We ran GGA-PBEsol on Pb substituting for Bi in Laves phase CsBi2 (space group Fd-3m) (1 in 16) (remark: doubtful) and found that its density of states within about 0.4 eV of the Fermi level is 0.357 states/eV per atom. We ran PBE+D3(BJ) on a sheet of WNbS3Se (space group C2/m) (1 layer thick) and found that its mean distance to the nearest neighbour is 2.444 Å, its height between the outermost atoms is 3.294 Å, its lattice constant a is 3.270 Å and its lattice constant b is 5.668 Å. We ran GGA-PBE on TaYO4 (space group I-4m2) and found that its calculated band gap is 2.52 eV. In the lab, TaYO4 (phase not stated) shows an optical gap of 5.0 eV (luminescence excitation spectrum). We ran PBE0 on zinc blende CdSe (space group F-43m) and found that its calculated band gap is 1.90 eV. As measured, it has a band gap of 1.7 eV (sphalerite, 300 K, direct). When a neutral nitrogen vacancy (next to 6 Sc) in ordered Sc0.75Al0.25N (space group P4/mmm) (32-atom host supercell, chemical potentials taken from the elemental phases) is calculated with r²SCAN (remark: doubtful: it includes the strain energy of another functional's geometry), the formation energy is 4.56 eV. We ran SevenNet-l3i5 (machine-learned potential) on Ti3YO6 (space group R3) and found that its bulk modulus is 169 GPa. We ran GGA-PBE on InScLa2O6 (space group P2_1/c) (remark: doubtful) and found that its hole mass (harmonic mean over directions) is 1.681 m_e. When the (110) face of chalcopyrite SnCdAs2 (space group I-42d) (4.3 Å thick layer) is calculated with HSE06+D3(BJ), the electron affinity is 3.97 eV. Experimentally, SnCdAs2 (I-42d) has an electron affinity of 4.9 eV. We ran SevenNet-0 (machine-learned potential) on SnCa6GeO2 (space group P4/mmm) and found that its shear modulus (Hill average) is 31.01 GPa, its Young's modulus (Hill average) is 78.51 GPa, its elastic constant C11 is 101.2 GPa, its elastic constant C12 is 29.79 GPa, its elastic constant C13 is 36.65 GPa and its elastic constant C33 is 94.41 GPa. We ran PW91 on a (001) film of MnO (about 11 Å thick, with Co for the outermost Mn) and found that its density of states within about 0.2 eV of the Fermi level is 0.615 states/eV per atom, its spin polarisation near the Fermi level is -17.42 % and its largest spin moment on one atom is 4.096 μB. We ran HSE03 on B3N2P (space group R32) and found that its calculated widest gap near the Fermi level is 2.399 eV and its calculated gap between filled and empty levels is 2.399 eV. When the neutral silicon self-interstitial in ordered Ge0.0625Si0.9375 (space group P3m1) (48-atom cell, Ge-rich growth conditions) is calculated with GGA-PBEsol (remark: doubtful), the formation energy is 3.21 eV. We ran GGA-PBEsol on the (010) face of MoW2GeSi5 (space group Cm) (9.1 Å thick layer) and found that its density of states within about 0.2 eV of the Fermi level is 0.532 states/eV per atom. We ran GGA-PBEsol on a sheet of Sn2Ge2H (with F for the outermost H) and found that its work function is 7.23 eV. When ordered Si0.75Ge0.25O2 (space group Immm) is calculated with LDA, the density is 4.878 g/cm³, the mean distance to the nearest neighbour is 1.773 Å, the lattice constant a is 5.449 Å, the lattice constant b is 5.944 Å, the lattice constant c is 5.988 Å and the mean distance from Si to its 6 nearest neighbours is 1.783 Å. When the (11-20) face of ordered Ga0.5Al0.5N (space group P3m1) (4.8 Å thick layer) is calculated with r²SCAN, the ionization energy is 5.60 eV. We ran MACE-MPA-0 (machine-learned potential) on a neutral strontium vacancy in Cu5Sr (space group P6/mmm) (+3% biaxial (0001) strain, 36-atom supercell, Sr-rich conditions) and found that its formation energy is 2.44 eV. When a neutral Ta vacancy in AgTaO3 (space group R-3c) (40-atom cell) is calculated with GGA-PBEsol, the net spin moment of the cell is 0.999 μB and the largest spin moment on one atom is 0.312 μB. We ran r²SCAN+D4 on In3Ag2 (space group P-3m1) and found that its calculated band gap is 0.00 eV. When a neutral H interstitial in PdTeSe (space group P3m1) (27-atom cell, from the pure elements) is calculated with SevenNet-0 (machine-learned potential), the formation energy is 0.44 eV. When a sheet of MoSeTe (space group P63mc) (1 layer) is calculated with rVV10, the formation energy is -0.26 eV/atom. We ran GGA-PBEsol on the (010) surface of HfTiGe2 (space group Amm2) (5.7 Å film) and found that its calculated band gap is 0.00 eV. When the (100) face of VTiO4 (space group I-4m2) (5.7 Å thick layer) is calculated with LDA, the density of states within about 0.2 eV of the Fermi level is 0.366 states/eV per atom, the spin polarisation near the Fermi level is 82.03 % and the largest spin moment on one atom is 0.790 μB. We ran vdW-DF-cx on a sheet of gamma-InSe (space group R3m) (2 layers) and found that its ionization energy is 5.64 eV. When a neutral nitrogen vacancy (site 1 of 2) in beta-Ta2N (27 atoms per supercell) is calculated with GGA-PBEsol, the density of states within about 0.4 eV of the Fermi level is 0.466 states/eV per atom. We ran GGA-PBEsol on aluminum replacing cobalt in CaF2-type CoSi2 (1 of 8 replaced) and found that its substitution energy is 2.75 eV. We ran RPBE on MnLi6Cl8 (space group Fm-3m) and found that its calculated band gap is 2.44 eV. We ran RPBE on the (0001) surface of C40 NbSi2 (space group P6222) (8.8 Å film) and found that its density of states within about 0.2 eV of the Fermi level is 0.787 states/eV per atom. When a neutral Si vacancy (next to 9 Si, 3 Ti and 2 Zr) in ZrTiSi4 (space group F222) (36-atom cell, from the pure elements) is calculated with GGA-PBE, the formation energy is 2.14 eV. When In2SeS (space group P3m1) is calculated with optB88-vdW, the volume is 29.2 Å³/atom. We ran PBE+D3(BJ) on Al4SeS3 (space group P3m1) and found that its calculated widest gap near the Fermi level is 1.294 eV and its calculated gap between filled and empty levels is 1.294 eV. We ran GGA-PBEsol on fluorine replacing oxygen in Gd2O2Se (space group P-3m1) (with 25% fluorine) and found that its lattice constant a is 3.892 Å, its lattice constant c is 6.792 Å, its mean distance from the doped site to its 4 nearest neighbours is 2.343 Å and its change in volume per atom is 1.808 %.